First-principles data

* MnFeCo (I4mm): DFT-r2SCAN magnetic moment 2.5 μB per atom
* Cs3VF8 (P63mc): PBE+U magnetic moment 0.0 μB per atom
* VFe6Co5 (Cmmm), +2.25% shear strain between [100] and [010]: revPBE (remark: doubtful) magnetic moment 1.9 μB per atom
* NaMg4VO7 (P63mc): DFT-r2SCAN magnetic moment 0.0 μB per atom
* vanadium ditelluride, two-dimensional crystal: DFT-r2SCAN (remark: doubtful) magnetic moment 0.4 μB per atom
* FeCoGa2 (P4/mmm), -1.2% uniaxial strain along [110]: DFT-PBEsol magnetic moment 0.1 μB per atom
* LaMn3Si2 (P6/mmm), spins alternating (0001) planes: WC magnetic moment 0.0 μB per atom
* VPtS2Se2 (P3m1): DFT-PBE magnetic moment 0.2 μB per atom
* Nb4VSe8 (P63/mmc), at 2 GPa: DFT-r2SCAN magnetic moment 0.1 μB per atom
* vanadium(III) oxybromide, two-dimensional crystal, +1% biaxial strain in its plane: DFT-r2SCAN magnetic moment 0.7 μB per atom
* TiRuCoNi (F-43m): DFT (LDA) magnetic moment 0.6 μB per atom
* SbInNi2O6 (R3), +2% biaxial strain in the (0001) plane: HSE03 magnetic moment 0.0 μB per atom
* PbRuO3 (Pm-3m): DFT-HSE06 magnetic moment 0.4 μB per atom
* hexagonal Mn3Ga, on the lattice of Mn3Sn: DFT-PBEsol magnetic moment 2.1 μB per atom; vs expt.: unstrained Mn3Ga (Ni3Sn type (D0_19), P63/mmc): saturation moment per atom 0.015 μB (0 K, from saturation magnetization)
* HMnO2 (Pmn21): r²SCAN+rVV10 (remark: not the ground state) magnetic moment 1.0 μB per atom
* MgZnFe2F10 (C2): DFT-r2SCAN (remark: not the ground state) magnetic moment 0.7 μB per atom